Within RPBE, N(ads) on bare Rh(111), atomic adsorption (surface coverage 1.01 /nm²) is found to have a shortest bond from adsorbate N to surface Rh of 1.90 Å.
the gas-phase dissociative electron attachment e⁻ + RhH(chd) → Rh(chd) + H⁻ (chd: 1,3-cyclohexadiene) was studied in B2GP-PLYP-D3(BJ)//ωB97X-D3(BJ) (remark: not checked against measurements), where its thermochemical threshold energy at 0 K equals 2.58 eV.
Within HSE06 on r2SCAN+rVV10 geometries, wurtzite AlN with La on 8.33% of the cation sites ((0001) film at +3% biaxial strain, one quasi-random Al44La4N48 cell, lowest unconstrained path found for polarization reversal in 48 formula units) is found to have a theoretical band gap (at the transition state) of 3.99 eV.
Within optB86b-vdW, a bilayer of α-In2Se3-type Ga2S3 (fourfold side down) in AbBcA CbBaC stacking (anion positions in capital letters, lowest atomic plane first) (remark: not checked against measurements) is found to have a valence band maximum relative to the vacuum above of -6.926 eV and a conduction band minimum relative to the vacuum above of -6.584 eV.
A nitrogen–hydrogen defect pair (N_i–H_i) in aluminum nitride (charge -1, spin 1/2, about Cs symmetry, nucleus: Al with 5 N at 1.92 to 1.99 Å, 1.94 Å from the atom with the most spin, mean of 2 alike) was studied in HSE06 (remark: this charge is never the stable one), where its quadrupole coupling eQVzz/h of ²⁷Al equals 4.07 MHz, its field-gradient asymmetry η equals 0.70, its net spin on the atom (in its Voronoi cell) equals 0.003 electrons, its net s spin on the atom (in its PAW sphere) equals -0.003 electrons, its net p spin on the atom (in its PAW sphere) equals 0.001 electrons and its net d spin on the atom (in its PAW sphere) equals 0.006 electrons.
An O atom (bonded to 3 In; 3.67 Å from the defect) at an O vacancy (charge 0; the missing O was bonded to 4 In; nearest metals In at 2.1 Å, In at 2.2 Å, In at 2.6 Å, In at 2.7 Å and Zn at 3.3 Å) in amorphous indium zinc oxide with an atomic In:Zn ratio of 5:1 was studied in LAK on r2SCAN geometries (remark: such values missed their lab check; a learned potential made the glass; the structure isn't a minimum in HSE06), where its quadrupole coupling C_Q of ¹⁷O equals 5.12 MHz.
Within r2SCAN ΔSCF, an oxygen–germanium defect pair (O_C–Ge_C) in cubic diamond (carbon) (charge 0, atom: C with 3 C at 1.48 to 1.57 Å and 1 Ge at 2.27 Å, 2.2 Å from the defect) (remark: such values missed their lab check) is found to have a core-level C 1s binding-energy shift (relative to the perfect crystal) of -2.55 eV, an initial-state part of the C 1s shift (relative to the perfect crystal) of -2.12 eV and a final-state (screening) part of the C 1s shift (relative to the perfect crystal) of -0.43 eV.
Within DD-r2SCAN, a vacancy of Si next to interstitial F in diamond cubic Si (space group Fd-3m) (net spin 1 μB at charge 0 and 2 μB at charge -1) (remark: a lower electronic state was found; the spin is unsure; such values missed their lab check) is found to have a relaxation energy (charge 0, from the geometry of charge -1) of 0.15 eV, a Huang Rhys factor (charge 0, from the geometry of charge -1) of 12, an effective phonon energy (charge 0, along the 0/-1 configuration coordinate) of 13 meV, a relaxation energy (charge -1, from the geometry of charge 0) of 0.19 eV, a Huang Rhys factor (charge -1, from the geometry of charge 0) of 13 and an effective phonon energy (charge -1, along the 0/-1 configuration coordinate) of 15 meV.
rupture of the W–O bond of WO2(OH)-OWO2OH (a molecular model of WO3) on attack by acetic acid in water (3 additional explicit water molecules, 1 M etchant, pathway in which the metal first binds the incoming group) was studied in ωB97M-V/SMD//B3LYP-D4 (remark: this method missed its lab check; rough, as its top isn't a saddle; the metal has fewer neighbors than in many solids, so may react far more easily than its film; the metal may hold too few waters; ωB97M-V's barriers on metals are below measured ones; forms with a further bridge, which can be much lower, were left out), where its Gibbs energy barrier at 25 °C (largest rise from the reactants or any minimum reached first) equals 53.0 kJ/mol and its log10 of the Eyring rate per bond in s⁻¹ (25 °C, 1 mol/L of etchant) equals 3.5.
Bis(ethylcyclopentadienyl)ruthenium adsorbed on a full inhibitor layer of thiophene (bound by thiophene → C4H4S*; 2.5 per nm²), less one molecule per cell, on clean Ru(0001) (1.57 nm² supercell) was studied in optB88-vdW//r2SCAN+rVV10 (remark: not checked against measurements), where its molecular adsorption energy (negative if bound) equals -1.29 eV.
Within LAK on r2SCAN geometries, an O atom (bonded to 2 Ga and 1 Zn; 2.58 Å from the defect) at interstitial H (charge -1; as H on metal; nearest metals Ga at 1.6 Å, Ga at 2.1 Å, Zn at 2.9 Å, Ga at 3.2 Å and Ga at 3.2 Å) in amorphous In-Ga-Zn oxide (In:Ga:Zn = 2:1:2) (remark: such values missed their lab check; a learned potential made the glass; usually not the lowest form at this charge) is found to have a quadrupole coupling C_Q of ¹⁷O of 4.37 MHz.
Within rev-vdW-DF2, adsorbed SiCl2I on the Ru/Si-terminated (110) surface of CsCl-type RuSi is found to have a net Bader charge on the adsorbate of -0.04 e, a work function change on adsorption (one adsorbate per 0.97 nm²) of 0.21 eV and a highest harmonic wavenumber of the adsorbate of 499 cm-1.
Within r2SCAN + T-matrix and Boltzmann transport, interstitial lithium in indium gallium zinc oxide (space group R3m, no. 160) (ordered structure, +1 charge state, defect concentration 1×10²⁰ cm⁻³, electron-phonon scattering neglected) (remark: this method missed its lab check on dopants that give free carriers; the defect's scattering is probably a little low; the real, disordered material conducts heat much less well) is found to have a mean phonon-defect scattering rate (0.5 THz) of 0.014 ns⁻¹, a mean phonon-defect scattering rate (1 THz) of 0.22 ns⁻¹, a mean phonon-defect scattering rate (1.5 THz) of 1.3 ns⁻¹, a mean phonon-defect scattering rate (2 THz) of 4.7 ns⁻¹, a mean phonon-defect scattering rate (3 THz) of 50 ns⁻¹ and a mean phonon-defect scattering rate (4 THz) of 58 ns⁻¹.
SiMe3Cl adsorbed on bare bixbyite In2O3(111) (not dissociated, surface concentration 0.56E14 cm-2) was studied in r2SCAN+rVV10 (remark: at best metastable, as a reacted form is lower in r2SCAN+rVV10), where its deformation energy of the surface equals 0.05 eV, its deformation energy of the adsorbate equals 0.09 eV, its interaction energy of the deformed adsorbate and surface equals -1.14 eV and its nonlocal dispersion term of the adsorption energy equals -0.37 eV.
Co at the Σ9 (221)[1-10] symmetric tilt grain boundary in fcc Cu (occupying Cu lattice sites, 1.3 solutes per nm²) was studied in GGA-PBEsol (remark: the solute's site lies off the boundary plane), where its magnetic moment of the Co solute equals 1.20 μB.
Within RPBE on rescaled r2SCAN geometries, interstitial fluorine in AlSc (space group Pm-3m, no. 221) (in equilibrium with HF and H2 at 1 bar each, compound phases excluded) (remark: not checked against measurements) is found to have a log10 of the solubility in F atoms per host atom (100 °C) of -5.4, a log10 of the solubility in F atoms per host atom (400 °C) of -4.7 and a log10 of the solubility in F atoms per host atom (800 °C) of -4.2.